| Crystal | Space group | System | Method | Remark | Result |
|---|---|---|---|---|---|
| NbVO5 (niobium vanadium oxide) | Pnma | Nb-site Zr, 1-in-4 replacement | DFT (r2SCAN) | doubtful | net spin magnetisation per cell 0.500 Bohr magnetons; largest on-site spin moment 0.270 Bohr magnetons |
| chalcopyrite copper indium telluride | - | In-site Al, 1-in-8 replacement | DFT (PBEsol) | - | substitutional energy -0.23 eV |
| BaCaSi (barium calcium silicide) | Pnma | (100) slab, 4.2 Å thick film | DFT (r2SCAN) | - | ⟨d_NN⟩ 3.175 Å; slab thickness between the outermost nuclei 3.052 Å; min. internuclear distance 3.060 Å |
| Sr5Ir3O12 (strontium iridium oxide) | P-62m | Ir-site Mo, 1-in-6 replacement | DFT (r2SCAN) | - | DOS spin polarization near E_F -10.02 %; net spin magnetisation per cell 1.18 Bohr magnetons; largest on-site spin moment 0.855 Bohr magnetons |